DFT results

Crystal	Space group	Theory	Remark	Result
GeH2F2	C2/m	DFT-HSE06	-	electron effective mass 0.91 mₑ
PbSnMgSe3	I4mm	HSEsol	-	calculated energy gap 0.7 eV
CuSbAs2	I-42d	DFT-HSE06	-	DOS near EF (about ±0.2 eV) 0.021 states/eV per atom
Nb2CrSi6	C222	TPSS	doubtful: it includes the strain energy of another functional's geometry	E_f -0.5 eV per atom